crystal  space group  system  theory  remark  result
dissociation of adsorbed AlH(acac) into adsorbed AlH and adsorbed acac on Al/Sc-terminated Al3Sc(111)  -  acac: acetylacetonate  optB88-vdW//rev-vdW-DF2  the same calculation in rev-vdW-DF2 missed its lab check; DFT didn't follow the whole path  transition-state energy relative to the adsorbed reactant 0.63 eV
L12 Pt3Ag  Pm-3m, cubic  single-crystalline, (001) top surface, in-plane current with I ⟂ [100], specularity parameter p = 0 at all surfaces  r²SCAN + a Boltzmann size-effect model  not checked against measurements; its bulk resistivity comes from a calculation that missed its lab check  ρ(295 K) of a square wire, w = h = 5 nm 26.3 micro-ohm cm; ρ(295 K) of a square wire, w = h = 10 nm 18.0 micro-ohm cm; ρ(295 K) of a square wire, w = h = 20 nm 13.5 micro-ohm cm
intermediate in the aqueous oxidation of the Si-Si bond of Si(SiH3)2(OH)-SiH3 (a cluster model of silicon) by ClO⁻  -  3 further explicit waters, etchant at 1 mol/L, multistep oxidation; at this point: with the bond whole  ωB97M-V/SMD//B3LYP-D4  -  Si-Si Wiberg bond order (bond to the leaving group) 0.90; IAO charge on the central Si atom 0.45 e; leaving-silicon IAO charge 0.49 e
SiO2 (amorphous)  -  reaction Si-O + H2O → Si-OH + H-O of one molecule with one Si-O bond, a single typical 1.63 Å bond between the attacked Si (bound to 4 O) and the leaving O (bound to 2 Si, bond angle 142°)  PBE0-D3(BJ) on r²SCAN+rVV10 geometries  a learned potential made the glass  calculated Eg (Γ point, unreacted cell without the molecule) 8.30 eV; calculated Γ-point electronic gap of the cell in the initial state (molecule in place, not yet reacted) 7.79 eV; calculated HOMO–LUMO gap of the transition-state cell at Γ 7.91 eV; calculated zone-center band gap of the reacted supercell 8.16 eV
w-ZnO:Mg with Mg at 66.7% of cation sites  -  (0001) film, biaxial strain ε = -1%, one quasi-random cation arrangement in a Mg32Zn16O48 cell  r²SCAN+rVV10  -  volume per cation 23.25 Å3; c/a lattice parameter ratio 1.601; ū (cell-averaged internal parameter) 0.3824; mean of the two in-plane normal stresses (positive in tension) -2.0 GPa
delta-YH2  Fm-3m  r2SCAN structure  r²SCAN + Boltzmann transport with a constant mean free path  this method missed its lab check  low-field Hall coefficient R0 at T = 295 K 0.128 ×10⁻¹⁰ m³/C
the gas-phase protolysis SiHCl3 + N2H4 → SiCl3NHNH2 + H2  -  -  r²SCAN-D4//ωB97X-D3(BJ)  -  enthalpy change from reactants to products at 298 K -69.8 kJ/mol
HfO2(-111) (monoclinic, hydroxylated, 2.3 terminal OH nm⁻² + 2.3 bridging OH nm⁻²)  -  surface O atom (bonded to 2 Hf, and to Zr of the adsorbate; 0.6 Å below the adsorbate-free surface's top heavy atom) beside the adsorbed product of the step O-H* + ZrCl4 → O-ZrCl3* + HCl, surface coverage 0.76 nm⁻²  HSE06 ΔSCF on r²SCAN+rVV10 geometries  its lab check passed, but had no case like this; the product may have lower forms  EB(O 1s) (adsorbate-free surface E_vac = 0, calibrated to one experimental line) 535.08 eV; O 1s relative binding energy (substrate line set to zero) -0.11 eV
Rh  Fm-3m, cubic  helium hopping between interstitial positions, He partial pressure 1 bar, ideal dilute solution model, compounds not considered  r²SCAN + harmonic transition-state theory  not checked against measurements; rough, as the barrier is comparable to kT  log₁₀ of the permeability Φ (atoms m⁻¹ s⁻¹) at 100 °C -55.2; log₁₀ of the permeability Φ (atoms m⁻¹ s⁻¹) at 400 °C -23.4; log₁₀ of the permeability Φ (atoms m⁻¹ s⁻¹) at 800 °C -8.6
the gas-phase ion-pair formation e⁻ + YCl2 → YCl⁺ + Cl⁻ + e⁻  -  -  ωB97M-V//ωB97X-D3(BJ)  not checked against measurements  thermochemical threshold Eth(0 K) 7.88 eV
chlorine substituting for oxygen in amorphous InGaZnO4 with a low density of 5.53 g/cm³  -  O site originally coordinated by two Ga (1.81, 1.90 Å) and one In (2.14 Å), Fermi level at the CBM, referenced to ½Cl2 and ½O2  HISS  a learned potential made the glass; not checked against measurements; one site in one model  energy of formation for charge state +1 1.99 eV
the gas-phase reaction In(iBu)3 → In(iBu)2 + iBu  -  -  PBE0-D3(BJ)  -  In-C bond distance to the departing ligand in the reactant complex 2.190 Å; total bond order to the leaving ligand (Wiberg-Mayer analysis) 0.82; relaxed bond force constant k_relaxed for the bond that dissociates 167 N/m; total Bader charge of the departing ligand in the reactant complex -0.40 e; electronic dissociation energy to frozen fragments 288 kJ/mol
a-InGaZnO (In:Ga:Zn = 1:1:4)  -  O atom (bonded to 1 Ga and 3 Zn; 2.86 Å from the defect) at an O vacancy (charge +2; the missing O was bonded to 1 In and 3 Zn; nearest metals Zn at 1.9 Å, Zn at 2.1 Å, In at 2.2 Å, Zn at 2.5 Å and Zn at 3.6 Å)  r2SCAN  such values missed their lab check; a learned potential made the glass; the sign means little, as η is near 1  nuclear quadrupole coupling constant C_Q of ¹⁷O 3.00 MHz; EFG tensor asymmetry 0.90
the reaction Ir(hfac)(CO)* → Ir(CO)* + hfac* on Ir(111)  -  hfac: hexafluoroacetylacetonate  r²SCAN+rVV10//rev-vdW-DF2  this method puts whole depositions too far uphill  reaction energy E_rxn, non-interacting separate adsorbates 0.24 eV
bare alpha-Al2O3 (0001)  -  C atom (bonded to H and 2 C; one of 3 alike) of intact adsorbed pyridine, surface coverage 0.73 nm⁻²  r²SCAN on r²SCAN+rVV10 geometries  less sure, as electrons probably drifted into a level that the hole pulls down  net Bader charge of the core-ionized carbon atom, core-hole charge included -1.23 e; screening electrons gained by the adsorbate with the core hole (Bader count, which overstates charge transfer) 0.18
diamond-cubic Ge  -  boron–hydrogen defect pair (B_Ge–H_i), at the measured lattice, charge 0, C3v symmetry, local vibrational mode: the 3rd highest of 4  r2SCAN  less sure, as it changed much in a smaller cell  mode kinetic energy fraction on the defect B 0.90; mode kinetic energy fraction on the defect H 0.03; squared amplitude of the normalized mass-weighted eigenvector on a Ge atom 1.74 Å from the defect H 0.03; tilt of the defect B atom's oscillation direction away from ⟨111⟩ 2 deg
ZrSi2  Cmcm, orthorhombic  complex of one Si atom on an Zr site and one Zr vacancy  PBEsol  the same calculation in r2SCAN missed its lab check on diffusion in compounds  E_f,eff (300 °C, stoichiometric composition) 3.07 eV
Si(NH2)2F-NHSiH3 + HF reaction in water (Si–N bond breaking, silicon nitride cluster model)  -  plus 2 explicit H2O, etchant conc. 1 M, proceeding associatively  DLPNO-CCSD(T)/CBS//B3LYP-D4 plus ωB97M-V/SMD solvation  this method missed its lab check; the change with temperature is unreliable; probably overstates the barrier, as another protonated group would leave first; ωB97M-V's Si-N barriers are far below those from measured etch rates  log₁₀(k_TST/s⁻¹) per bond (80 °C, [etchant] = 1 M) 2.7
wurtzite GaN with Zn on 12.5% of the cation sites and Mo on 4.17% of the cation sites  -  stress-free, one quasi-random Ga40Zn6Mo2N48 cell  r2SCAN  not checked against measurements  lattice parameter a 3.208 Å; c-axis lattice constant 5.204 Å
the gas-phase dissociative ionization e⁻ + GeCl2(NH2) → GeCl2 + NH2⁺ + 2 e⁻  -  -  ωB97M-V//ωB97X-D3(BJ)  not checked against measurements  thermochemical threshold Eth(0 K) 12.68 eV
Ca-doped polar orthorhombic ZrO2 (Pca2₁) with Ca on 3.12% of cation sites and charge-compensating vacancies on 1.56% of O sites  -  -2% biaxially strained (111) film, disorder represented by a single Zr31CaO63 SQS, concerted polarization flip, polar and spacer layers exchanging roles  r²SCAN+rVV10  -  mean anion–cation relative displacement 0.555 Å; effective charge of an anion over its travel -1.98 e
B substituting for one Si atom at a depth of 2.5 Å in Ni/Si-terminated NiSi(111)  -  indices refer to a cell with b < a < c  rev-vdW-DF2  -  vertical position of B above the clean surface's outermost atoms -2.60 Å; off-site displacement of B 0.15 Å; distance between B and the closest Ni atom 2.03 Å; B Bader charge -0.09 e; maximum atomic displacement d_max in the host 0.38 Å
solid BCl3  -  molecular crystal, space group P63/m, 2 formula units per primitive cell  rev-vdW-DF2  -  average boron–chlorine bond length 1.745 Å; shortest intermolecular Cl···Cl distance 3.62 Å; shortest intermolecular Cl···B distance 3.92 Å
ZrO2 doped with 12.5% V (cation-site basis) in the polar orthorhombic Pca2_1 phase, with 3.12% cation vacancies (cation-site basis) as charge compensation  -  zero pressure, one Zr27V4O64 SQS  r²SCAN+rVV10  -  volume per cation 33.85 Å3; mean polar shift of the anions from ideal fluorite positions 0.202 Å
hydrogenated amorphous silicon carbonitride (SiCN:H) with 39% H (modelled as Si36N22C28H54)  -  reaction Si-H + H2O → Si-OH + H2 of one molecule with one Si-H bond, at one 1.48 Å bond picked for a low product, with the attacked Si bonded to 2 H, 1 N and 1 C, and the leaving H to 1 Si  r²SCAN+rVV10  barely checked against measurements; the glass is a bond-switching model; probably about 0.2 eV too low, to judge by coupled cluster on molecules  ΔE‡ (relative to the separated gas molecule and glass) 1.23 eV; ETS − E(lowest state of the molecule beside the bond) 1.62 eV
SiO2/Si3N4 interface  -  Si atom (bonded to 4 O at 1.59 to 1.63 Å; 4.9 Å into the amorphous SiO2 from the interface) in a stack  r²SCAN ΔSCF on HSE06 geometries  atoms' shifts narrowly missed their lab check; one small model of the interface; the frozen core made Si's shifts 12% too large in test molecules; includes this model's interface dipole  silicon 2p binding energy minus its average over the interior of the amorphous Si3N4 layer 1.56 eV
isolated slab with 5 metal-atom layers built from bulk ferroelectric Pca21 ZrO2 in the (111) orientation  -  polar c axis, 1 × (3 O → 2 N) per 46 Å² cell on each surface  one-shot HSE06 on r²SCAN+rVV10 orbitals and geometries  not checked against measurements; it may have no barrier to the lower form; only metastable; the k-mesh can miss a band edge  ionization energy (IE) of the surface toward which the polarization points 6.82 eV; ionization potential of the negatively polarized surface 6.65 eV; electron affinity χ of the positively poled surface 2.28 eV; EA (negative polar face) 2.11 eV; calculated energy gap (counting any surface states) 4.54 eV
HfZrO4  Pc, monoclinic  hafnium vacancy (VHf), polar orthorhombic phase, Hf and Zr in alternate (001) planes, charge -1, spin 1/2, about C1 symmetry, nucleus: Zr with 7 O at 2.05 to 2.33 Å, 4.18 Å from the atom with the most spin  PBEsol on HSE06 geometries  the state is in doubt; the isotropic part lacks core polarization  ⁹¹Zr anisotropic hyperfine coupling constant b (A∥ = a + 2b) -0.39 MHz
non-crystalline In-Ga oxide of metal composition In:Ga = 3:1  -  O atom (bonded to 2 In and 1 Ga; to 3 In and 1 Ga without the defect; 2.42 Å from the defect) at an O vacancy holding one H (charge +1; as H on metal; the missing O was bonded to 4 In; nearest metals In at 2.1 Å, In at 2.2 Å, In at 2.3 Å, In at 3.0 Å and Ga at 3.3 Å)  HSE06 on r²SCAN geometries  such values missed their lab check; a learned potential made the glass  nuclear quadrupole coupling constant C_Q of ¹⁷O 4.49 MHz
gas-phase dissociative ionization e⁻ + Fe(C4H6)(CO)2 → Fe(CO)2⁺ + 1,3-C4H6 + 2 e⁻  -  ligand: butadiene  B2GP-PLYP-D3(BJ)//ωB97X-D3(BJ)  not checked against measurements; a ground state's spin is unsure; spin-contaminated  thermochemical threshold Eth(0 K) 8.32 eV
protonolysis reaction TiF4(g) + N2H4(g) → Ti(NH2NH)F3(g) + HF(g)  -  -  transition-state theory with Eckart tunneling on ωB97M-V//ωB97X-D3(BJ)  this method missed its lab check on rates  log10 of the bimolecular rate constant in cm³/(molecule·s) at 100 °C (high-pressure limit) -19.2; log10 of the bimolecular rate constant in cm³/(molecule·s) at 200 °C (high-pressure limit) -18.0; log10 of the bimolecular rate constant in cm³/(molecule·s) at 300 °C (high-pressure limit) -17.3; log10 of the bimolecular rate constant in cm³/(molecule·s) at 400 °C (high-pressure limit) -16.7
gaseous AlH(PH3)  -  name: hydrido(phosphine)aluminium  binary-encounter-Bethe (BEB) theory on Hartree-Fock orbitals with an ωB97M-V threshold  not checked against measurements  Maxwellian-averaged ionization rate coefficient at an electron temperature of 2 eV 1.4e-15 m³/s; Maxwellian-averaged ionization rate coefficient at an electron temperature of 3 eV 6.8e-15 m³/s; Maxwellian-averaged ionization rate coefficient at an electron temperature of 5 eV 2.8e-14 m³/s; Maxwellian-averaged ionization rate coefficient at an electron temperature of 10 eV 1e-13 m³/s